Computed values

When Ga substituting for vanadium (Ga_V) in NbVO5 [Pnma, No. 62] (1 in 4) is calculated with HISS, the calculated energy gap between occupied and unoccupied states is 0.000 eV and the highest spin magnetic moment among all atomic sites is 0.605 μ_B.
We ran HSE06+D3(BJ) on Au substituting for Se (AuSe) (site 1 of 2) in ε-indium monoselenide (1 in 16) and found that its calculated energy gap between occupied and unoccupied states is 0.000 eV.
When a neutral Nb-site vacancy (VNb) in BaTi2Nb2O6 [P4/mmm, No. 123] (33-atom cell) is calculated with GGA-PBEsol, the calculated energy gap between occupied and unoccupied states is 0.000 eV.
When copper(II) tantalate [P-1, No. 2] is calculated with HISS (remark: not the ground state), the calculated energy gap between occupied and unoccupied states is 4.512 eV and the highest spin magnetic moment among all atomic sites is 0.808 μ_B.
We ran HSE on As substituting for Se (AsSe) (site 2 of 2) in W3Se2Te4 [P3m1, No. 156] (1 in 8) and found that its calculated energy gap between occupied and unoccupied states is 0.000 eV.
We ran GGA-PBEsol on Ge substituting for P (site 4 of 5) in In4Al4P5Sb3 [Pm] (1 in 10) and found that its calculated energy gap between occupied and unoccupied states is 0.000 eV.
When Sb substituting for Pb (SbPb) (site 2 of 3) in MgPb3Sn2Se6 [P3m1, No. 156] (11.1% Sb) is calculated with DFT-LDA, the calculated energy gap between occupied and unoccupied states is 0.000 eV.
We ran r²SCAN+D3(BJ) on Zr2TiSnS8 [P2/m, No. 10] and found that its calculated energy gap between occupied and unoccupied states is 0.090 eV.
We ran GGA-PBEsol on SbSnPS6 [R3] and found that its calculated energy gap between occupied and unoccupied states is 0.000 eV.
When Se substituting for Te (SeTe) (4-fold site) in Ti4SnTe8 [R-3m, No. 166] (1 in 16) is calculated with HSE, the calculated energy gap between occupied and unoccupied states is 0.000 eV.
When Si substituting for In (SiIn) (site 3 of 3) in In2GaN3 [P-4m2, No. 115] (1 in 16) is calculated with GGA-PBEsol, the calculated energy gap between occupied and unoccupied states is 0.000 eV.
When neutral Se on the Sn site (SeSn) (site 1 of 3) in ordered Sn0.375Ge0.625Se0.25Te0.75 [Cm, No. 8] (48-atom cell) is calculated with HSE, the calculated energy gap between occupied and unoccupied states is 0.069 eV.
We ran GFN1-xTB (tight binding) on Be on a lattice site (BeGe) in hexagonal-diamond germanium [P63/mmc, No. 194] (6.25% Be) and found that its calculated energy gap between occupied and unoccupied states is 0.000 eV.
When In substituting for Al in SrAl2As2 [R-3m] (1 in 14) is calculated with GGA-PBEsol, the calculated energy gap between occupied and unoccupied states is 0.066 eV.
When As substituting for Te (AsTe) (next to 3 Sb) in GeSb2Se2Te2 [Cm, No. 8] (1 in 12) is calculated with DFT-LDA, the calculated energy gap between occupied and unoccupied states is 0.000 eV.
We ran BEEF-vdW on a neutral Cd interstitial (Cd_i) in MgCd5Te6 [P-4m2, No. 115] (24-atom cell) and found that its calculated energy gap between occupied and unoccupied states is 0.000 eV.
We ran GGA-PBEsol on a neutral Se vacancy (site 2 of 3) in Pb7Se6Te [R-3m] (42-atom cell) and found that its calculated energy gap between occupied and unoccupied states is 0.198 eV.
We ran HSE06+D3(BJ) on Cd substituting for Bi (CdBi) (site 2 of 3) in nevskite (bismuth monoselenide) (1 in 18) and found that its calculated energy gap between occupied and unoccupied states is 0.000 eV.
When Zn substituting for Sn (ZnSn) (7-fold site) in Ru3Sn7 [Im-3m, No. 229] (1 in 28) is calculated with r²SCAN, the calculated energy gap between occupied and unoccupied states is 0.000 eV.
We ran HSEsol on In4Al3As2Sb5 [Cm, No. 8] and found that its calculated energy gap between occupied and unoccupied states is 0.027 eV.
We ran GGA-PBEsol on Br substituting for S (BrS) (site 1 of 2) in SnHgS2 [P3m1, No. 156] (1 in 18) and found that its calculated energy gap between occupied and unoccupied states is 0.000 eV.
When N substituting for O (NO) (site 1 of 3) in cadmium gallate [Ama2, No. 40] (1 in 24) is calculated with GGA-PBEsol, the calculated energy gap between occupied and unoccupied states is 0.252 eV.
We ran GGA-PBEsol on ordered InP0.5As0.5 [Cc, No. 9] and found that its calculated energy gap between occupied and unoccupied states is 0.066 eV.
We ran HSE on a neutral Sn-site vacancy (VSn) in AuSnAs [P1, No. 1] (36-atom cell) and found that its calculated energy gap between occupied and unoccupied states is 0.000 eV.